Calculated properties

compound	symmetry	system	theory	Bader charge of the Y atom (defect charge 0) [e]
Al3 As4 In1	P-43m, #215	substitutional yttrium impurity at the aluminum site, ordered alloy	r2SCAN	1.82